Simulation summary

1. dicalcium manganate, (010)-oriented film, ca. 14 Å thick, in the ordered crystal's own setting, outermost Ca sites occupied by Pb: r2SCAN E_vac − E_VBM 5.12 eV
2. ordered Hg0.5Zn0.5S0.5Te0.5 in P63mc, hexagonal, I replacing Te, 1/8 substitution: TM (remark: doubtful: it includes the strain energy of another functional's geometry) energy of substitution 0.16 eV